{"formula": "aqueous conversion of [Y(C2O4)(H2O)7]⁺ (tricapped trigonal prismatic, singlet, ligand bound by 2 carboxyl O) to [Y(C2O4)(H2O)6]⁺ (square antiprismatic, singlet, ligand bound by 2 carboxyl O)", "case": "balanced by liquid water; ligand, in any protonation state: oxalate", "xc": "ωB97M-V/SMD//B3LYP-D4 with no outer waters", "remark": "not checked against measurements", "change in standard Gibbs free energy at 25 °C [kJ mol⁻¹]": -16.1}
{"formula": "TiRuSi", "sg": "Ima2", "case": "r2SCAN structure, axes c < a < b", "xc": "LAK", "ballistic-limit conductance per cross-sectional area, current crossing the (001) plane [×10¹⁵ S/m²]": 0.147, "ballistic-limit conductance per cross-sectional area, current crossing the (100) plane [×10¹⁵ S/m²]": 0.299, "ballistic-limit conductance per cross-sectional area, current crossing the (010) plane [×10¹⁵ S/m²]": 0.117, "ballistic-limit conductance per cross-sectional area, current crossing the (110) plane [×10¹⁵ S/m²]": 0.274, "ballistic-limit conductance per cross-sectional area, current crossing the (101) plane [×10¹⁵ S/m²]": 0.236, "ballistic-limit conductance per cross-sectional area, current crossing the (011) plane [×10¹⁵ S/m²]": 0.151}
{"formula": "c-Si", "case": "substitutional Ni impurity (Ni_Si), charge +1, spin 1/2, about C3v symmetry, nucleus: Si with 4 Si at 2.35 to 2.36 Å, 5.87 Å from the atom with the most spin, mean of 3 alike", "xc": "PBEsol on HSE06 geometries", "remark": "sensitive to the k-mesh", "spin density integrated over the atom's Voronoi cell [electrons]": 0.026}
{"formula": "MoOI2(ads) → MoI2(ads) + O(ads) on the Mo(321) surface", "xc": "r2SCAN+rVV10//rev-vdW-DF2", "remark": "the same calculation in rev-vdW-DF2 missed its lab check; a bond is so stretched that an adsorbate may be little more than its pieces; the barrier may be far too high, as the path may not begin at the reactant's lowest pose", "E_TS − E_IS, with the adsorbed reactant as initial state [eV]": 0.65}
{"formula": "(3 NH2 + 1 NH3) per 4 top Al atoms on AlN(0001)", "case": "(1-ethyl-1,4-cyclohexadiene)(ethylbenzene)ruthenium adsorbed, 1.00 nm² slab cell, gas phase at 10 Pa", "xc": "transition-state theory on rev-vdW-DF2//r2SCAN+rVV10", "remark": "not checked against measurements; crowded by its periodic images; the polar slab has an unscreened field", "log10(equilibrium coverage) of the molecularly adsorbed species at 250 °C, as a fraction of sites and with reactions neglected": -7.3}
{"formula": "zinc-blende InSb", "sg": "F-43m", "case": "Zn on In's site, in the growth that favours it most, with chemical potentials relative to the elements of 0 eV for Zn and -0.29 eV for In", "xc": "r2SCAN+rVV10 with HSE06 band edges + a hydrogenic model with r2SCAN's band mass", "remark": "an unsure finite-size correction; not checked against measurements", "formation energy (charge 0, Fermi level at VBM) [eV]": 0.42}
{"formula": "antiparallel bilayer of HfSe2 on ZrSe2 with its upper layer shifted 5/6 of the cell's long diagonal from AbC CbA stacking", "case": "sites lettered from the bottom, anions in capitals, strained to a common lattice, AbC AcB is at 1/3", "xc": "r2SCAN+rVV10", "remark": "not checked against measurements", "stacking energy ΔE_stack relative to the AbC AcB registry [meV per unit cell]": 42.60, "interlayer distance between facing atomic planes [Å]": 3.481, "out-of-plane potential difference (top minus bottom, in vacuum) [mV]": 20.2}
{"formula": "amorphous Ta2O5 surface with an OH density of 4.7 nm⁻²", "case": "bis(acetylacetonato)dicarbonylruthenium adsorbed, 1.27 nm² slab cell, gas phase at 10 Pa", "xc": "transition-state theory on r2SCAN+rVV10", "remark": "not checked against measurements; crowded by its periodic images; one patch of a glass that a learned potential made; the slab has a lower form", "log10(equilibrium coverage) of the molecularly adsorbed species at 250 °C, as a fraction of sites and with reactions neglected": -1.4}
{"formula": "SiO2(101) (α-cristobalite, 4.9 single silanols/nm²)", "case": "band of the bend of OH bonded to Ru and Si (one mode per cell) at the reacting site after the step O-H* + Ru(EtCp)(dmpd) → O-Ru(EtCp)* + Hdmpd (dmpd = 2,4-dimethylpentadienyl), cell area 1.6 nm²", "xc": "rev-vdW-DF2", "remark": "not checked against measurements; the product may have lower forms", "IR intensity per cell from the dynamic dipole normal to the surface [km/mol]": 0.9}
{"formula": "NiPdSi", "sg": "P-62m", "case": "at the r2SCAN equilibrium geometry", "xc": "r2SCAN + spin-orbit coupling", "Fermi velocity averaged over the Fermi surface [×10⁵ m/s]": 5.48}
{"formula": "the reactant complex of the gas-phase oxidative addition Ir(C2H4)Cp + H2O → IrH(C2H4)Cp(OH)", "case": "singlet", "xc": "r2SCAN-D4//ωB97X-D3(BJ)", "remark": "not checked against measurements", "enthalpy minus the summed enthalpies of the isolated reactants, all at 298 K [kJ mol⁻¹]": -60.6}
{"formula": "a free-standing (001) film of 5 cation layers cut from anatase (I41/amd) TiO2", "case": "bare", "xc": "r2SCAN+rVV10", "remark": "not checked against measurements; the k-mesh can miss a band edge", "average bulk-based EA of the two surfaces [eV]": 4.68}
{"formula": "pristine Ru(0001)", "case": "one impact of a neutral 25 eV H atom, normal impact on a slab at 0 K, aimed 0.1 Å away from the topmost Ru, with a top Ru atom 0.10 Å off the incident axis and another Ru, 2.0 Å deep, 1.48 Å off it, signed depth from the topmost host atom, negative outward", "xc": "r2SCAN molecular dynamics", "remark": "the pseudopotentials make the closest collision's repulsion too high; one trajectory, not a mean; leaves out the loss to the electrons, which may be larger", "E_k(projectile) at t = 0.1 fs [eV]": 25.38, "E_k(projectile) at t = 1 fs [eV]": 26.64, "E_k(projectile) at t = 1.9 fs [eV]": 27.51, "E_k(projectile) at t = 2.8 fs [eV]": 16.04, "E_k(projectile) at t = 3.3 fs [eV]": 0.44, "E_k(projectile) at t = 4.4 fs [eV]": 25.25}
{"formula": "amorphous In-Ga-Zn-O (In:Ga:Zn = 1:1:2)", "case": "In atom (bonded to 5 O; 2.87 Å from the defect) at interstitial H (charge -1; as H on metal; nearest metals Zn at 1.7 Å, Zn at 1.7 Å, Zn at 2.7 Å, In at 2.9 Å and Zn at 3.0 Å)", "xc": "HSE06 on r2SCAN geometries", "remark": "such values missed their lab check, which had only other elements; a learned potential made the glass; usually not the lowest form at this charge", "¹¹⁵In NQCC (C_Q) [MHz]": -201}
{"formula": "the gas-phase reaction SiBr2(CH3)2 → SiBr2CH3 + CH3", "xc": "ωB97M-V//PBE0-D3(BJ)", "remark": "not checked against measurements", "reaction enthalpy Δ_rH at T = 298 K [kJ mol⁻¹]": 389.6}
{"formula": "InGaZnO4", "sg": "P2/m", "case": "Li–F complex (Li_Zn–F_i), cation-ordered structure, lowest-energy configuration for each charge state", "xc": "r²SCAN", "remark": "the pair may not be bound; not checked against measurements", "(-1/-2) level relative to the valence band maximum [eV]": 0.74, "∂(ε(-1/-2) − E_VBM)/∂P [meV/GPa]": -8, "d[E_C − ε(-1/-2)]/dP [meV/GPa]": 28}
{"formula": "SiOCN glass (H atomic fraction 11%, model stoichiometry Si40O40N18C10H14)", "case": "one Ne atom, in the ring of 9 Si, 1 C, 3 N and 5 O atoms forming one cell's bottleneck, centered 2.07 Å from the closest atom of the undeformed glass, with a closest contact of 2.28 Å between Ne and H", "xc": "r2SCAN+rVV10", "remark": "not checked against measurements; the glass is a bond-switching model", "activation energy for permeation, from the gas phase to the top of the easiest path through the glass [eV]": 0.35, "diffusion activation energy E_D (maximum along the most favourable pathway through the glass, measured from the most stable site) [eV]": 0.50, "zero-point energy correction to the permeation barrier [eV]": 0.02}
{"formula": "interstitial H near the interface of h-BN on monolayer MoS2", "case": "0.5 Å into the h-BN from interface 1, bonded to 1 N at charge +1, bonded to 1 S at charge -1", "xc": "HSE06+D3(BJ)", "remark": "one site in one model; includes a wider rearrangement of the stack; not converged with the cell's size; this method missed its lab check; includes rebonding", "mass-weighted displacement ΔQ between charge states +1 and -1 [amu^½ Å]": 85.1}
{"formula": "aqueous oxidation of the Si-Si bond of Si(SiH3)2(OH)-SiH3 (a cluster model of silicon) by H2O2 with H3O⁺", "case": "1 mol dm⁻³ preassociated etchant, 3 further water molecules treated explicitly, oxidation in one elementary step", "xc": "PBE0-D3(BJ)/SMD//B3LYP-D4", "remark": "this method missed its lab check", "relative Gibbs energy of the pre-reactive complex (25 °C, separated reactants as zero) [kJ mol⁻¹]": 10.4, "Gibbs energy of the transition state relative to the separated reactants (2 Si-O bonds form, Si-Si breaks, O-O breaks and 3 H transfers, 25 °C) [kJ/mol]": 102.1, "Gibbs free energy change from the separated reactants to the product complex at 25 °C [kJ mol⁻¹]": -492.5}
{"formula": "body-centred cubic Mo(110) / melt-quenched Ti3SiN4 / body-centred cubic Mo(110) structure with a Ti3SiN4 thickness near 10 Å", "case": "3 small samples computed, value for the lowest in energy, bottom layer written first and top layer last, close-packed atomic rows parallel", "xc": "LAK + Landauer transport", "remark": "the same calculation in r2SCAN missed its lab check on sharp joins of pure metals; a learned potential made the glass", "RA product [fΩ m²]": 5.58, "R̄ [%]": 86.2, "ballistic Landauer conductance per unit area [×10¹⁵ S/m²]": 0.1545}
{"formula": "subsurface C interstitial at the Si-terminated NiSi2(111) surface", "case": "C: 2.0 at./nm², strongest-binding site 2.58–5.16 Å deep", "xc": "BEEF-vdW on rescaled rev-vdW-DF2 geometries", "remark": "the same calculation in rev-vdW-DF2 missed its lab check on pure metals; a whole plane shifted sideways, so it may depend on the slab's size", "absorption energy E_abs (C from gaseous CH4 minus 2 H2, negative values exothermic) [eV]": 4.32, "energy relative to the C adatom [eV]": 0.98}
{"formula": "CHCO adsorbed on Co(0001)", "xc": "optB88-vdW//rev-vdW-DF2", "remark": "the same calculation in rev-vdW-DF2 missed its lab check", "formation energy w.r.t. CH4(g) + H2O(g) + H2(g) [eV]": 2.49}
{"formula": "gaseous Hf(iPr)Cl2", "case": "name: dichloro(isopropyl)hafnium", "xc": "ωB97M-V//ωB97X-D3(BJ)", "remark": "not checked against measurements", "first adiabatic ionization energy (cation relaxes to a rearranged structure) [eV]": 6.52}
{"formula": "gas-phase reaction PH2(vinyl) → PH + C2H4", "xc": "ωB97M(2)//PBE0-D3(BJ)", "remark": "not checked against measurements; the products need a change of spin", "enthalpy of activation at 298 K (one step) [kJ mol⁻¹]": 225.9}
{"formula": "the Σ3 (111)[1-10] symmetric tilt grain boundary in diamond-cubic Ge", "xc": "r²SCAN", "remark": "not checked against measurements", "GB energy [J m⁻²]": 0.034, "excess volume per unit area [Å]": 0.01}
{"formula": "silicon at the [1-10] tilt Σ3 (112) symmetric coincidence-site-lattice grain boundary in BCC W", "case": "1 solute atom per 0.74 nm²", "xc": "RPBE", "remark": "the same calculation in r2SCAN missed its lab check", "minimum segregation energy over all sites, relative to a substitutional site in bulk W (negative if bound) [eV]": -0.36}
{"formula": "the gas-phase dissociative electron attachment e⁻ + Co(PF3)2 → Co(PF3) + PF3⁻", "xc": "B2GP-PLYP-D3(BJ)//ωB97X-D3(BJ)", "remark": "not checked against measurements; the double hybrid and the other functionals disagree; spin-contaminated; an electronic state is unsure", "thermochemical threshold E_th(0 K) [eV]": 0.43}
{"formula": "gas-phase protolysis Ni(CH2CHCH2)Cp + HCl → NiCpCl + CH3CHCH2", "xc": "transition-state theory with Eckart tunneling on PW6B95-D3(BJ)//ωB97X-D3(BJ)", "remark": "the same calculation in ωB97M-V missed its lab check on rates; needs a change of spin, so may be far slower", "decadic logarithm of the infinite-pressure rate coefficient in cm³ s⁻¹ molecule⁻¹ for the triplet route at 100 °C": -21.7, "decadic logarithm of the infinite-pressure rate coefficient in cm³ s⁻¹ molecule⁻¹ for the triplet route at 200 °C": -19.5, "decadic logarithm of the infinite-pressure rate coefficient in cm³ s⁻¹ molecule⁻¹ for the triplet route at 300 °C": -18.1, "decadic logarithm of the infinite-pressure rate coefficient in cm³ s⁻¹ molecule⁻¹ for the triplet route at 400 °C": -17.1}
{"formula": "Si(001)-2x1:Cl", "case": "reaction GeCl2(g) + Cl* → GeCl3* (insertion in a surface bond) at a surface Ge atom next to Ge, 2.36 nm² surface cell", "xc": "rev-vdW-DF2//r2SCAN+rVV10", "remark": "not checked against measurements", "adsorption energy before reaction (negative if bound) [eV]": -0.34, "product energy referenced to the separated reactants [eV]": -0.37}
{"formula": "N vacancy near the SiO2/GaN interface, polar faces of GaN", "case": "5.9 Å into the GaN from interface 2, the N face, (000-1), of GaN against SiO2, total charge +2, reaction: H in the N vacancy → the vacancy + H on a nearby anion", "xc": "r2SCAN + harmonic transition-state theory", "remark": "one path at one site in one model; only H's modes are counted; no tunnelling; not checked against measurements", "KIE (k_H/k_D) of the forward reaction at 125 °C": 1.1, "KIE (k_H/k_D) of the forward reaction at 400 °C": 1.3, "KIE (k_H/k_D) of the reverse reaction at 125 °C": 4.0, "KIE (k_H/k_D) of the reverse reaction at 400 °C": 2.4}
{"formula": "slab model of the orthorhombic Pca21 HfO2 (111) surface (free-standing, 5 cation layers)", "case": "P ∥ c, 3 NH3(ads) per face, 45 Å² cell", "xc": "one-shot HSE06 on r2SCAN+rVV10 orbitals and geometries", "remark": "this method missed its lab check; sensitive to the arrangement of H; the k-mesh can miss a band edge", "ionisation energy from the bulk band edge (polarisation's positive face) [eV]": 4.57, "E_vac − E_VBM(bulk) at the negative polar surface [eV]": 6.17}
{"formula": "WN", "sg": "Pm-3m", "case": "Ti migration by the interstitial mechanism", "xc": "PBEsol on r2SCAN geometries", "remark": "not checked against measurements; a lower path may be missing", "migration barrier in all three dimensions [eV]": 6.40, "solution energy at the highest saddle point, relative to bulk Ti [eV]": 3.58}